Calculated properties

KAg(NO3)4 (P21/c) by DFT (r2SCAN) -> per-atom electron population of the occupied O(2p) states 4.4, centroid of the occupied O 2p PDOS (E_VBM = 0) -3.12 eV
Rb2Pm2US6 (C2/m) by r²SCAN+rVV10 -> per-atom electron population of the occupied Rb(4p) states 6.0, centroid of the occupied Rb 4p PDOS (E_VBM = 0) -11.14 eV, per-atom electron population of the occupied Pm(5d) states 1.8, per-atom electron population of the occupied U(6d) states 2.3, per-atom electron population of the occupied U(5f) states 2.8, centroid of the occupied U 5f PDOS (E_VBM = 0) -0.71 eV
HfCo (Immm) by DFT (r2SCAN) -> per-atom electron population of the occupied Hf(5d) states 3.1, centroid of the occupied Hf 5d PDOS (E_F = 0) -2.33 eV, per-atom electron population of the occupied Co(3d) states 7.9, centroid of the occupied Co 3d PDOS (E_F = 0) -1.92 eV
Ca2YPaO6 (#146) by DFT (r2SCAN) -> per-atom electron population of the occupied Y(4d) states 1.2, centroid of the occupied Y 4d PDOS (E_VBM = 0) -2.07 eV, per-atom electron population of the occupied Pa(6d) states 1.7, centroid of the occupied Pa 6d PDOS (E_VBM = 0) -2.60 eV, per-atom electron population of the occupied Pa(5f) states 1.5, centroid of the occupied Pa 5f PDOS (E_VBM = 0) -1.32 eV
Sr2Au3Ga4Sn (#115) by DFT (r2SCAN) -> per-atom electron population of the occupied Sn(5s) states 1.3, centroid of the occupied Sn 5s PDOS (E_F = 0) -7.66 eV, per-atom electron population of the occupied Sn(5p) states 2.8, centroid of the occupied Sn 5p PDOS (E_F = 0) -3.68 eV
Bi2SnTe4 (#63) by r²SCAN+rVV10 -> per-atom electron population of the occupied Bi(6s) states 2.0, centroid of the occupied Bi 6s PDOS (E_VBM = 0) -10.75 eV, per-atom electron population of the occupied Bi(6p) states 2.6, per-atom electron population of the occupied Sn(5s) states 1.9, centroid of the occupied Sn 5s PDOS (E_VBM = 0) -5.96 eV, per-atom electron population of the occupied Sn(5p) states 1.9
Cs2Hg2PtBr8 (#12) by r²SCAN+rVV10 -> per-atom electron population of the occupied Br(4p) states 5.5, centroid of the occupied Br 4p PDOS (E_VBM = 0) -2.26 eV
tellurium (#166) by r²SCAN+rVV10 -> per-atom electron population of the occupied Te(5s) states 1.9, centroid of the occupied Te 5s PDOS (E_VBM = 0) -11.26 eV, per-atom electron population of the occupied Te(5p) states 4.0, centroid of the occupied Te 5p PDOS (E_VBM = 0) -3.01 eV
RbPBr3 (#2) by r²SCAN+rVV10 -> per-atom electron population of the occupied Rb(4p) states 6.0, centroid of the occupied Rb 4p PDOS (E_VBM = 0) -9.43 eV, per-atom electron population of the occupied P(3p) states 2.9, per-atom electron population of the occupied Br(4p) states 5.4, centroid of the occupied Br 4p PDOS (E_VBM = 0) -1.94 eV
Cs4BaNp3O12 (#229) by r²SCAN+U -> per-atom electron population of the occupied Np(5f) states 3.6, centroid of the occupied Np 5f PDOS (E_VBM = 0) -1.45 eV, per-atom electron population of the occupied O(2p) states 4.7, centroid of the occupied O 2p PDOS (E_VBM = 0) -1.97 eV
ZrNi2Pt (#63) by DFT (r2SCAN) -> per-atom electron population of the occupied Zr(4d) states 3.1, centroid of the occupied Zr 4d PDOS (E_F = 0) -3.23 eV, per-atom electron population of the occupied Ni(3d) states 8.9, centroid of the occupied Ni 3d PDOS (E_F = 0) -1.92 eV, per-atom electron population of the occupied Pt(5d) states 8.9, centroid of the occupied Pt 5d PDOS (E_F = 0) -4.15 eV
Cu2InCrO4 (#164) by r²SCAN+U -> per-atom electron population of the occupied Cr(3d) states 4.1, centroid of the occupied Cr 3d PDOS (E_VBM = 0) -2.96 eV, per-atom electron population of the occupied O(2p) states 5.0, centroid of the occupied O 2p PDOS (E_VBM = 0) -4.64 eV
Sc3CuAl3Ge2 (#189) by DFT (r2SCAN) -> per-atom electron population of the occupied Ge(4s) states 1.3, centroid of the occupied Ge 4s PDOS (E_F = 0) -9.33 eV, per-atom electron population of the occupied Ge(4p) states 3.2, centroid of the occupied Ge 4p PDOS (E_F = 0) -3.34 eV
Sc2AgZn2 (#127) by DFT (r2SCAN) -> per-atom electron population of the occupied Sc(3d) states 2.1, centroid of the occupied Sc 3d PDOS (E_F = 0) -1.43 eV, per-atom electron population of the occupied Ag(4d) states 9.8, centroid of the occupied Ag 4d PDOS (E_F = 0) -4.90 eV, per-atom electron population of the occupied Zn(3d) states 9.9, centroid of the occupied Zn 3d PDOS (E_F = 0) -7.36 eV
Mg5In6Ga (#71) by DFT (r2SCAN) -> per-atom electron population of the occupied Ga(4p) states 2.1, centroid of the occupied Ga 4p PDOS (E_F = 0) -3.47 eV
Y4Pd15Sb (#123) by DFT (r2SCAN) -> per-atom electron population of the occupied Sb(5p) states 3.0, centroid of the occupied Sb 5p PDOS (E_F = 0) -4.92 eV
BaRhGe3 (#107) by DFT (r2SCAN) -> per-atom electron population of the occupied Ba(5p) states 5.9, centroid of the occupied Ba 5p PDOS (E_F = 0) -13.08 eV, per-atom electron population of the occupied Rh(4d) states 8.5, centroid of the occupied Rh 4d PDOS (E_F = 0) -2.51 eV, per-atom electron population of the occupied Ge(4s) states 1.6, centroid of the occupied Ge 4s PDOS (E_F = 0) -8.15 eV
TlBiSnS3 (#11) by r²SCAN+rVV10 -> per-atom electron population of the occupied Sn(5s) states 1.8, centroid of the occupied Sn 5s PDOS (E_VBM = 0) -5.39 eV, per-atom electron population of the occupied Sn(5p) states 1.8, per-atom electron population of the occupied S(3p) states 4.6, centroid of the occupied S 3p PDOS (E_VBM = 0) -2.68 eV
C26H24Cl2CoN8O10S2 (P-1) by r²SCAN+rVV10 -> per-atom electron population of the occupied N(2p) states 3.4, centroid of the occupied N 2p PDOS (E_VBM = 0) -4.77 eV, per-atom electron population of the occupied H(1s) states 0.6, centroid of the occupied H 1s PDOS (E_VBM = 0) -6.07 eV, per-atom electron population of the occupied S(3p) states 3.7, centroid of the occupied S 3p PDOS (E_VBM = 0) -4.53 eV
Li3LaY2Te6 (C2/m) by r²SCAN+rVV10 -> per-atom electron population of the occupied Te(5p) states 4.8, centroid of the occupied Te 5p PDOS (E_VBM = 0) -1.88 eV
C14H12N2O8 (P-1) by r²SCAN+rVV10 -> per-atom electron population of the occupied C(2p) states 2.5, centroid of the occupied C 2p PDOS (E_VBM = 0) -5.47 eV, per-atom electron population of the occupied H(1s) states 0.6, centroid of the occupied H 1s PDOS (E_VBM = 0) -6.70 eV, per-atom electron population of the occupied O(2p) states 4.7, centroid of the occupied O 2p PDOS (E_VBM = 0) -3.32 eV
Ba2GaSi (P21/m) by DFT (r2SCAN) -> per-atom electron population of the occupied Ba(5p) states 6.0, centroid of the occupied Ba 5p PDOS (E_F = 0) -14.03 eV, per-atom electron population of the occupied Ga(4s) states 1.4, centroid of the occupied Ga 4s PDOS (E_F = 0) -5.85 eV, per-atom electron population of the occupied Ga(4p) states 2.8, centroid of the occupied Ga 4p PDOS (E_F = 0) -1.85 eV
YCo12B6 (R-3m) by DFT (r2SCAN) -> per-atom electron population of the occupied Y(4d) states 2.0, centroid of the occupied Y 4d PDOS (E_F = 0) -2.96 eV, per-atom electron population of the occupied Co(3d) states 7.8, centroid of the occupied Co 3d PDOS (E_F = 0) -2.33 eV, per-atom electron population of the occupied B(2p) states 2.7, centroid of the occupied B 2p PDOS (E_F = 0) -4.43 eV
Zr2ON2 (#1) by DFT (r2SCAN) -> per-atom electron population of the occupied Zr(4d) states 1.9, centroid of the occupied Zr 4d PDOS (E_VBM = 0) -3.21 eV, per-atom electron population of the occupied O(2p) states 4.9, centroid of the occupied O 2p PDOS (E_VBM = 0) -3.98 eV, per-atom electron population of the occupied N(2p) states 4.2, centroid of the occupied N 2p PDOS (E_VBM = 0) -2.11 eV
Fe5Co6Si (Immm) by DFT (r2SCAN) -> per-atom electron population of the occupied Fe(3d) states 6.6, centroid of the occupied Fe 3d PDOS (E_F = 0) -3.66 eV, per-atom electron population of the occupied Co(3d) states 7.8, centroid of the occupied Co 3d PDOS (E_F = 0) -2.96 eV, per-atom electron population of the occupied Si(3p) states 3.4, centroid of the occupied Si 3p PDOS (E_F = 0) -4.91 eV
KUVCl6 (P-31c) by r²SCAN+U+rVV10 -> per-atom electron population of the occupied K(3p) states 5.9, centroid of the occupied K 3p PDOS (E_VBM = 0) -14.53 eV, per-atom electron population of the occupied U(6d) states 1.3, centroid of the occupied U 6d PDOS (E_VBM = 0) -5.38 eV, per-atom electron population of the occupied U(5f) states 3.3, centroid of the occupied U 5f PDOS (E_VBM = 0) -0.09 eV
ScMgNiRh (#216) by DFT (r2SCAN) -> per-atom electron population of the occupied Sc(3d) states 1.9, centroid of the occupied Sc 3d PDOS (E_F = 0) -2.50 eV, per-atom electron population of the occupied Ni(3d) states 9.0, centroid of the occupied Ni 3d PDOS (E_F = 0) -1.97 eV, per-atom electron population of the occupied Rh(4d) states 8.6, centroid of the occupied Rh 4d PDOS (E_F = 0) -2.70 eV
Co2NbGa (#225) by DFT (r2SCAN) -> per-atom electron population of the occupied Co(3d) states 7.8, centroid of the occupied Co 3d PDOS (E_F = 0) -2.16 eV, per-atom electron population of the occupied Nb(4d) states 4.3, centroid of the occupied Nb 4d PDOS (E_F = 0) -3.05 eV, per-atom electron population of the occupied Ga(4s) states 1.1, centroid of the occupied Ga 4s PDOS (E_F = 0) -7.78 eV
Eu2CdZn (P4/mmm) by DFT (r2SCAN) -> per-atom electron population of the occupied Zn(3d) states 10, centroid of the occupied Zn 3d PDOS (E_F = 0) -7.13 eV
SrY5S6 (#12) by DFT (r2SCAN) -> per-atom electron population of the occupied Y(4d) states 2.2, per-atom electron population of the occupied S(3p) states 4.8, centroid of the occupied S 3p PDOS (E_F = 0) -5.39 eV
C14H11NO4 (C2/c) by r²SCAN+rVV10 -> per-atom electron population of the occupied N(2p) states 3.6, centroid of the occupied N 2p PDOS (E_VBM = 0) -5.98 eV
Gd6IrCl10 (P-1) by r²SCAN+rVV10 -> per-atom electron population of the occupied Gd(5d) states 1.7, centroid of the occupied Gd 5d PDOS (E_VBM = 0) -3.61 eV, per-atom electron population of the occupied Gd(4f) states 7.1, centroid of the occupied Gd 4f PDOS (E_VBM = 0) -6.17 eV, per-atom electron population of the occupied Ir(5d) states 7.7, centroid of the occupied Ir 5d PDOS (E_VBM = 0) -3.20 eV